Compound & Symmetry & Case & lab value & Theory & Remark & Result \\
\hline
PtTiSe3Te & Cm & at 1.5 GPa & - & hybrid DFT (HSE06) & - & density of states within about 0.2 eV of the Fermi energy 0.071 states/eV per atom \\
PtNb & P4/nmm & on the lattice of NbCu & unstrained PtNb (phase not stated): band gap = 0 eV (a metal, no gap) & hybrid DFT (HSE06) & - & calculated bandgap 0.00 eV \\
Nb2FeS6 & Cm & -0.8% uniaxial strain along [010] & - & DSH & - & calculated direct gap Eg,dir 2.010 eV \\
Ti2PtAl3 & P63/mmc & +3% biaxial strain in the (0001) plane & - & hybrid DFT (HSE06) & - & calculated bandgap 0.00 eV \\
PdZn2PtLa4 & Pmm2 & - & - & DFT (PBEsol) & - & density of states within about 0.2 eV of the Fermi energy 1.021 states/eV per atom \\
NiK2H4 & I4/mmm & - & - & RPA@r2SCAN & - & formation enthalpy -0.10 eV/atom \\
RuZr6Se & P-1 & - & - & DFT (r2SCAN) & - & cell volume per atom 21.9 Å3/atom \\
Ru2Sr3S7 & I4/mmm & - & - & DFT (PBEsol) & - & calculated bandgap 0.00 eV \\
Sb4N6O & Pnnm & - & - & DFT (PBEsol) & - & formation enthalpy 0.66 eV/atom \\
ZnMgLi2N2 & R3m & - & - & RPA@r2SCAN & doubtful: it includes the strain energy of another functional's geometry & formation enthalpy -0.59 eV/atom \\
KrF3 & P21/c & at 0.5 GPa & - & r2SCAN+D3(BJ) & - & cell volume per atom 15.7 Å3/atom \\
Mn3FeB3 & Cmcm & - & - & DFT (PBE) & - & lattice parameter along the a axis 2.993 Å; b 7.810 Å; cell parameter along the c axis 10.43 Å \\